Formula, Space group, Case, Theory, Remark, "Lattice thermal conductivity along the b axis at 300 K (BTE, r2SCAN+U) with the atomic mass of one element modified [W/mK]", "κL along c at 300 K (r2SCAN+U BTE, modified mass for one element) [W/mK]"
Mg4O5V, "I4/m, #87", "temperature: 300, mass of: V, mass: 24.3", "Boltzmann equation in r2SCAN+U, with V's mass set to 24.3", without scattering by spins, 39.20, 37.89
BaSrNiWO6, F-43m, "temperature: 300, mass of: Sr, mass: 137.3", "Boltzmann equation in r2SCAN+U, with Sr's mass set to 137.3", without scattering by spins, 1.95, 1.95
VO, Pmmn, "temperature: 300, mass of: O, mass: 162.0", "Boltzmann equation in r2SCAN+U, with O's mass set to 162", without scattering by spins, 28.21, 25.16
Bi2NiO6, "P42/mnm, #136", "temperature: 300, mass of: Ni, mass: 209.0", "Boltzmann equation in r2SCAN+U, with Ni's mass set to 209", without scattering by spins, 11.54, 12.21